Within HSE06, zinc-blende SiGe (F$\bar{4}$3m) is found to have a theoretical smallest direct gap of 2.846 eV.
Pb$_{3}$Ti$_{2}$SnO$_{9}$ (Cm) was studied in revPBE (remark: doubtful: it includes the strain energy of another functional's geometry), where its formation energy equals -1.85 eV per atom.
Within LDA, ZrTi2VSi4 (Pmmm) (at 6 GPa) is found to have a volume of 13.7 Å³ per atom.
Within MACE-MPA-0 (machine-learned potential), Ir$_{2}$Pt$_{3}$PdSi$_{3}$ (Amm2) is found to have a volume of 14.5 Å³ per atom.